Compound & Space group & System & Theory & Remark & Result \\
\hline
rhombohedral KLiTa$_{2}$O$_{6}$ & R3, no. 146 & at 1.5 GPa & revPBE & - & volume 13 Å³/atom \\
trigonal As$_{5}$SbSe$_{2}$Te$_{7}$ & P3m1, no. 156 & - & rVV10 & - & formation energy 0.0 eV/atom \\
orthorhombic BaSrSnTiO$_{6}$ & Pmm2, no. 25 & - & DFT-LDA & doubtful & mean electron effective mass 0.65 m_e \\
orthorhombic FeBi & Cmcm, no. 63 & - & r2SCAN meta-GGA & not the ground state; doubtful: the average over energy may be far from the value at the Fermi level itself, and can even change the other way & density of states within about 0.4 eV of the Fermi level 0.835 states/eV per atom \\
orthorhombic ZnSnP$_{2}$ & Fdd2, no. 43 & ordered I$\bar{4}$2d structure & DFT-LDA & - & volume 22 Å³/atom \\
monoclinic CaCo$_{2}$O$_{4}$ & C2/c, no. 15 & - & GGA-PBE & not the ground state & net magnetic moment 0.0 μB/atom \\
rhombohedral Li$_{4}$CoAuIn$_{2}$ & R3m, no. 160 & constrained to the Li$_{4}$CoCuIn$_{2}$ lattice & r2SCAN+rVV10 & - & density of states within about 0.2 eV of the Fermi level 0.462 states/eV per atom \\
Zn10SSe8Te & Cm & -3% biaxial strain in the (001) plane, other dimensions held & PET-MAD-S 1.6 (machine-learned potential) & - & energy relative to the unstrained cell 19.72 meV/atom; mean in-plane stress, positive in tension -4.894 GPa \\
YLuAl2O6 & P-3m1 & at 10 GPa & GGA-PBE & - & calculated band gap 3.9 eV \\
cubic Sr$_{2}$HfFeO$_{6}$ & Fm$\bar{3}$m, no. 225 & -1.6% biaxial strain parallel to (001) & SevenNet-0 (machine-learned potential) & - & volume 13 Å³/atom \\
triclinic Mg$_{2}$Zn$_{2}$Si$_{4}$P$_{3}$N$_{5}$ & P1, no. 1 & -2% strain applied along the [100] axis & GGA-PBE & - & mean electron effective mass 0.63 m_e \\
orthorhombic TiTaNbAl$_{9}$ & Fmm2, no. 42 & - & SevenNet-0 (machine-learned potential) & - & shear modulus (Hill average) 26.15 GPa; Young's modulus (Hill average) 73.10 GPa; Poisson's ratio (Hill average) 0.398; longitudinal speed of sound in a polycrystal 5.613 km/s; transverse speed of sound in a polycrystal 2.314 km/s; elastic Debye temperature 309.4 K \\